| formula | space group | case | theory | remark | top zone-centre optical mode [cm^-1] |
|---|---|---|---|---|---|
| AlWS4 | Cmmm, No. 65 | shear strain of +3.6% between the [100] and [001] directions | optPBE-vdW | without LO-TO splitting | 432 |